[r2SCAN meta-GGA] As1 F1 O4 Zr1 in #12: size of the As NMR quadrupolar coupling CQ = 50.2 MHz, highest nuclear quadrupole resonance frequency of arsenic = 28.5 MHz, electric field gradient Vzz at F = 6.21 ×10²¹ V/m², ηQ(F) = 0.06
[r2SCAN meta-GGA] Cd1 H5 K1 Rb2 in #140: size of the K NMR quadrupolar coupling CQ = 1.61 MHz, highest nuclear quadrupole resonance frequency of potassium = 0.807 MHz, electric field gradient Vzz at Cd = -2.12 ×10²¹ V/m², ηQ(Cd) = 0.00
[r2SCAN+rVV10] C10H22Cl2N2O4 in #2: size of the Cl NMR quadrupolar coupling CQ = 68.1 MHz, highest nuclear quadrupole resonance frequency of chlorine = 34.0 MHz
[r2SCAN meta-GGA] Sr2EuTeO6 in P21/c: size of the Eu NMR quadrupolar coupling CQ = 76.9 MHz, highest nuclear quadrupole resonance frequency of europium = 20.8 MHz, electric field gradient Vzz at Te = -0.88 ×10²¹ V/m², ηQ(Te) = 0.79